First-principles data

According to MACE-MPA-0 (machine-learned potential), AuSn₂Sb₃ [Cm] has a ΔHf of 0.0 eV/atom.
According to MACE-MPA-0 (machine-learned potential), Fe3CoPt4 [C2/m] has a ΔHf of -0.2 eV/atom.
At the HSE06 level, Nb₂CrMn₃Ru₆ [C2/m] (remark: doubtful: it includes the strain energy of another functional's geometry) shows a ΔHf of -0.2 eV/atom.
According to HSE06, Pd₂Ga₃ [P6₃/mmc] has a ΔHf of -0.6 eV/atom.
At the rMS-RPBEl level, Na2FeH4 [I4/mmm] (remark: doubtful: the cell isn't fully relaxed) shows a ΔHf of -0.1 eV/atom.
According to WC, skutterudite LaRu₄Sb₁₂ (remark: doubtful: it includes the strain energy of another functional's geometry) has a ΔHf of -0.4 eV/atom.
At the PBEsol level, CaPd₆Bi [Cmmm] (Cmmm-ordered) shows a ΔHf of -0.4 eV/atom.
At the PBEsol level, Pb₂Cd₂SnSe₅ [P-1] (P-1-type order, 60% pairs of dissimilar atoms) shows a ΔHf of -0.5 eV/atom.
At the PET-OMat-S (machine-learned potential) level, Pd2PtFe5 [Cmmm] shows a ΔHf of 0.0 eV/atom.
At the HSE06+D3(BJ) level, NbMo₃S₇Se [Cm] (remark: doubtful: it includes the strain energy of another functional's geometry) shows a ΔHf of -1.1 eV/atom.
At the r²SCAN level, CaTl₂Bi₂ [P6₃/mmc] shows a ΔHf of -0.3 eV/atom.
At the r²SCAN level, Au₁₂In₃Sn [P4/mmm] shows a ΔHf of -0.1 eV/atom.
According to PBEsol, Pd₂Al [C2/m] has a ΔHf of -0.8 eV/atom.
At the r²SCAN level, Ru₂N [I4₁/amd] shows a ΔHf of 0.5 eV/atom.
At the HSE06 level, Pd3Ga [P63/mmc] shows a ΔHf of -0.6 eV/atom.
At the LDA level, ZrPdSi [P-62m] shows a ΔHf of -1.1 eV/atom.
According to PBEsol, Sc₄GeTe₃ [Pm-3m] (Immm-type order, 50% pairs of dissimilar atoms) has a ΔHf of -1.1 eV/atom.
At the PBEsol level, CdMnSe₂ [Cm] shows a ΔHf of -0.4 eV/atom.
At the r²SCAN level, ZnIn₈ [I4/mmm] shows a ΔHf of 0.0 eV/atom.
According to HSE06+D3(BJ), C₁₆H₂₈CuN₂O₂ [C2/c] (remark: doubtful: it includes the strain energy of another functional's geometry) has a ΔHf of -0.2 eV/atom.
At the PET-OMat-S (machine-learned potential) level, CdZn₅ [P-62m] shows a ΔHf of 0.0 eV/atom.
At the r²SCAN level, Pb₃GeO₅ [P-43m] shows a ΔHf of -1.4 eV/atom.
According to SCAN, RaCrS₂ [P4/nmm] (magnetic ordering: ferromagnetic) (remark: doubtful: it includes the strain energy of another functional's geometry) has a ΔHf of -1.6 eV/atom.
According to PET-OMAD-S (machine-learned potential), K₂GeI₄ [I4/mmm] has a ΔHf of -1.1 eV/atom.